formula & space group & case & method & calculated E$_{LUMO}$ − E$_{HOMO}$ [eV] \\
\hline
barium boride (BaB$_6$) & Pm$\bar{3}$m, #221 & neutral Ba self-interstitial, 56-atom cell & MS-B86bl & 0.000 \\